Calculated properties

gas-phase dissociation Ge(Me-amd)2⁻ (rearranged) → Ge(Me-amd)⁻ (rearranged) + Me-amd, Me-amd: N,N'-dimethylacetamidinato
functional: ωB97M-V//ωB97X-D3(BJ)
remark: not checked against measurements; the ion is at best metastable
fragmentation energy at 0 K: 2.26 eV

the gas-phase dissociation P(NEtMe)2(OH)⁺ → P(NEtMe)(OH)⁺ + NEtMe
functional: ωB97M-V//ωB97X-D3(BJ)
remark: not checked against measurements
fragmentation energy at 0 K: 1.66 eV